Simulation summary

Q: What does PBEsol give for Cs₂PbBr₄ (C2/m, #12) (remark: doubtful)?
A: The average electron effective mass is 0.63 m₀.

Task: estimate the r2SCAN result for Hf_Sc in Sc₂TiRh₅B₂ (P4/mbm, #127) (1 out of 8).
Answer: average DOS within approximately ±0.4 eV of the Fermi level 0.294 states/eV per atom

Task: estimate the HSE06 result for Mg_Ti (8-fold site) in Ti₅NiSb₃ (P6₃/mcm, #193) (1 out of 20).
Answer: average DOS within approximately ±0.4 eV of the Fermi level 0.430 states/eV per atom

Q: What does r²SCAN+D3(BJ)-ATM give for the FrRbO₄(010) surface (C2/m, #12) (6.4 Å thick layer)?
A: The surface energy is 0.33 J/m^2.

Q: What does HSE06 give for a thin (110)-oriented layer of CaScAu₄ (~10 Å thick, outermost Au replaced by Ag)?
A: The work function φ is 3.47 eV.

Q: What does r2SCAN give for the MoNi₄(101) surface (I4/m, #87) (6.0 Å thick layer)?
A: The average DOS within approximately ±0.2 eV of the Fermi level is 1.238 states/eV per atom.

Q: What does HSE06 give for the (100) surface of NaAgF2 (C2/m) (8.2 Å film)?
A: The ionization potential is 6.79 eV.

Task: estimate the HISS+SOC result for the ScPb₂BiO₆(010) surface (P2₁/c, #14) (8.8 Å thick layer).
Answer: calculated direct band gap 3.011 eV

Task: estimate the PBEsol result for the (010) surface of SrHOBr (C2/m) (10.6 Å film).
Answer: conduction band minimum below the vacuum level 1.77 eV

Task: estimate the HSE06 result for the Ni₂CuAl₅(112̄0) surface (R3m, #160) (6.9 Å thick layer) (remark: doubtful: it includes the strain energy of another functional's geometry).
Answer: surface energy 1.34 J/m^2

Task: estimate the LDA result for Zn_Au in PdAu (C2/m, #12) (1 out of 18) (remark: doubtful: it includes the strain energy of another functional's geometry).
Answer: energy of substitution -1.08 eV

Task: estimate the HSE06 result for the (110) surface of BaSn2O3 (C2/c) (5.0 Å film).
Answer: conduction band minimum below the vacuum level 2.59 eV

Task: estimate the HSE03 result for InAl2As3 (Cc).
Answer: calculated band gap Eg 1.83 eV

Task: estimate the PBEsol result for Sr6AgMg (Fmmm) (remark: doubtful: it relaxed to a cell whose proportions differ from the given one's by over 8%).
Answer: calculated band gap Eg 0.00 eV

Q: What does PBEsol give for the Pd₅Sn₂(010) surface (Ibam, #72) (12.5 Å thick layer)?
A: The surface energy is 1.63 J/m^2.

Q: What does HSE06 give for neutral V_Sn in a sheet of Sn₃S₄Se₂ (36-atom supercell) (remark: doubtful)?
A: The conduction band minimum below the vacuum level is 4.87 eV.